Simulation summary

A (001) slab of Ti₄Nb₂Mo (~12 Å thick ({11-20} of the parent hexagonal lattice), outermost Nb replaced by Ta) was studied in GGA-PBEsol, where its N(E) within ~0.2 eV of EF equals 1.433 states/eV per atom. The (11-20) surface of NiCu3 (P-6m2) (5.0 Å film) was studied in r²SCAN, where its electron work function equals 4.4 eV. The (100) surface of Nb3Al2 (P4/mbm) (17.4 Å film) was studied in HSE12s, where its N(E) within ~0.2 eV of EF equals 0.478 states/eV per atom. Sc₆Fe₃Zn₃BC₂ (No. 12) was studied in r²SCAN, where its volume equals 15 Å3/atom. Within r²SCAN+D3(BJ), PdCuZnAl(110) (No. 99) (8.6 Å thick) is found to have a N(E) within ~0.2 eV of EF of 0.315 states/eV per atom. Within HISS, a (101̄0) slab of TaW₆ (approx. thickness: 10 Å, orientation: {541} (parent cubic basis), substitution: Nb for outermost W) is found to have an electron work function of 4.3 eV. Within r²SCAN+D3(BJ), sulfur incorporated on the nitrogen sublattice (site 1 of 2) in arsenopyrite-type iridium dinitride (substituted fraction x = 1/32) is found to have a substitution energy E_sub of 0.5 eV. ordered Co₃Si₀.₅Ge₁.₅ (No. 8) was studied in MACE-MPA-0 (machine-learned potential), where its bulk modulus B0 equals 177 GPa. Within HSE06, Li₂RaGeSe₄(100) (No. 121) (10.5 Å thick) is found to have a surface energy σ of 0.4 J m-2. Neutral antisite gold on the yttrium sublattice in Y₃AuAl₃Si₂ (No. 157) (vs. pure elements, 54 atoms/cell) was studied in GGA-PBEsol, where its defect formation energy equals 2.0 eV. Zn substituting for Pt in MoPt4 (C2/m) (1 in 24) was studied in r²SCAN+rVV10, where its N(E) within ~0.4 eV of EF equals 0.734 states/eV per atom. Within PET-OMat-S (machine-learned potential), Ni6Zn8Ga (R-3) is found to have a softest optical mode frequency at q = 0 (negative if unstable) of 38.56 cm⁻¹.